According to GGA-PBEsol, Lu2Pb2O7 (C2/m) has a volume of 16.5 Å3/atom. At the GGA-PBE level, Cd2SeTe (P-6m2) shows a density of electronic states g(E) within roughly 0.2 eV on either side of the Fermi level of 0.158 states/eV per atom and an average band velocity magnitude at EF of 3.659 10⁵ m/s. According to GGA-PBEsol, Sc2AlBiO6 (R3) has a calculated band gap Eg of 2.51 eV. According to Stillinger-Weber (force field), Zn4SSe2Te (I-4) (under uniaxial strain of +0.75% in the [100] direction) has a strain energy of 0.287 meV/atom and a longitudinal stress in uniaxial tension (+) or compression (−) of 0.522 GPa. According to r²SCAN, Rb2MnFe3F10 (P-1) has a largest atomic spin magnetic moment of 4.610 μ_B. At the SevenNet-l3i5+D3(BJ) (machine-learned potential) level, WMoS2Se2 (P-6m2) shows a volume of 18.5 Å3/atom. According to LDA, BiInSb2Te6 (R3m) has a density of electronic states g(E) within roughly 0.2 eV on either side of the Fermi level of 0.077 states/eV per atom. According to PBE+U, Mg4Mn6O13 (I-43m) has a unit cell dimension a of 8.725 Å.